compound	symmetry	system	method	remark	result
YbRuS3	Pnma, #62	-	DFT (r2SCAN)	doubtful	ΔE_f -1.20 eV per atom
scheelite LuNbO4	I41/a	-	DFT (r2SCAN)	-	m_h* (harmonic average over directions) 2.052 m_e
SrCa2Sn4	Immm	-	DFT (r2SCAN)	-	Debye characteristic temperature from elastic data 192.6 K
BaYPdNiO5	P4mm	at 7.5 GPa	DFT (r2SCAN)	-	calculated band gap 0.00 eV
γ-MnS	-	under an applied pressure of 4.5 GPa	mBEEF	not the ground state	net spin moment 2.50 Bohr magnetons per atom
SrCuBr4	I4/mcm, #140	-	SevenNet-0 (machine-learned potential)	-	G_VRH 6.14 GPa; Young's modulus E in the Hill approximation 17.06 GPa; c11 36.79 GPa; c12 20.32 GPa; c13 17.46 GPa; c33 48.60 GPa
Ru2CuAl3	P4/mmm	-	SevenNet-l3i5 (machine-learned potential)	-	bulk modulus B_0 149 GPa
YNiMn	Pmma, #51	-	DFT-PBEsol	-	lattice constant a 3.699 Å; lattice parameter b 4.006 Å; lattice constant c 6.824 Å; density ρ 6.652 g/cm3; mean nearest-neighbour (NN) spacing 2.423 Å